Formula, Symmetry, System, Method, Remark, Result
super-Cmcm InSb, -, "+2.4% uniaxial strain along [001], other dimensions held", MACE-MPA-0 (machine-learned potential), doubtful: it relaxed to a cell whose proportions differ from the given one's by over 8%, "energy relative to the unstrained cell 1.522 meV/atom; uniaxial stress, positive in tension 0.642 GPa"
delafossite CuScO₂, R3̄m, +1.5% biaxial strain in the (11-20) plane, r2SCAN, -, "energy relative to the unstrained cell 6.014 meV/atom; mean in-plane stress, positive in tension 4.978 GPa"
monoclinic Pt₃TeS₅, Cm, -1.5% uniaxial strain along [010], HSE06+D3(BJ), -, "energy relative to the unstrained cell 2.153 meV/atom; uniaxial stress, positive in tension -2.529 GPa"
tetragonal Cu₂BaO₂, I4₁/amd, +4.5% shear strain between [100] and [001], PBEsol, -, energy relative to the unstrained cell 1.735 meV/atom; shear stress 0.777 GPa
half-Heusler CoTiSb, -, "-3% uniaxial strain along [110], other dimensions held", r2SCAN, -, "energy relative to the unstrained cell 13.06 meV/atom; uniaxial stress, positive in tension -8.578 GPa"
orthorhombic ordered In₀.₅Ga₀.₅S, Pmn2₁, -2.4% uniaxial strain along [010], PET-OMat-S (machine-learned potential), doubtful: it relaxed to a cell whose proportions differ from the given one's by over 8%, "energy relative to the unstrained cell 1.847 meV/atom; uniaxial stress, positive in tension -0.891 GPa"
tetragonal Ga₂InP₃, I4̄m2, -1.2% biaxial strain in the (001) plane, PBEsol+D3, -, "energy relative to the unstrained cell 2.388 meV/atom; mean in-plane stress, positive in tension -1.462 GPa"
monoclinic Ga₄SiO₈, C2/m, +1.5% biaxial strain in the (001) plane, PET-OMAD-S (machine-learned potential), -, "energy relative to the unstrained cell 4.671 meV/atom; mean in-plane stress, positive in tension 4.669 GPa"
bct In, -, "+2% uniaxial strain along [001], other dimensions held", BLYP, doubtful, "energy relative to the unstrained cell 1.225 meV/atom; uniaxial stress, positive in tension 0.457 GPa"
MgZrN2, I41/amd, "-3% biaxial strain in the (001) plane, other dimensions held", r2SCAN, -, "energy relative to the unstrained cell 39.92 meV/atom; mean in-plane stress, positive in tension -19.93 GPa"
Cd3HgTl4Cl4, I-42m, +2.4% biaxial strain in the (001) plane, PET-OMat-S (machine-learned potential), -, "energy relative to the unstrained cell 2.979 meV/atom; mean in-plane stress, positive in tension 0.600 GPa"
double perovskite TaLa₂NaO₆, -, +0.75% shear strain between [010] and [100], BEEF-vdW, -, energy relative to the unstrained cell 0.134 meV/atom; shear stress 0.378 GPa